{"compound": "Y3Ni3Al", "space_group": "Cmcm", "method": "r2SCAN", "mean atomic volume [A^3/atom]": 19}
{"compound": "CoPd2Cu", "space_group": "R-3m", "method": "r2SCAN", "mean atomic volume [A^3/atom]": 13}
{"compound": "TiNbZn", "space_group": "Fmm2", "method": "r2SCAN", "mean atomic volume [A^3/atom]": 16}
{"compound": "Pr4Ni7In8", "space_group": "Cmmm", "method": "r2SCAN", "mean atomic volume [A^3/atom]": 20}
{"compound": "In5Te", "space_group": "Cm", "method": "r2SCAN", "mean atomic volume [A^3/atom]": 29}
{"compound": "RhSn4S8", "space_group": "R-3m", "method": "r2SCAN", "mean atomic volume [A^3/atom]": 22}
{"compound": "Cs2Cr2USe6", "space_group": "C2/m", "method": "r2SCAN+rVV10", "mean atomic volume [A^3/atom]": 30}
{"compound": "MgRh4ZnAl2", "space_group": "P4/mmm", "method": "r2SCAN", "mean atomic volume [A^3/atom]": 13}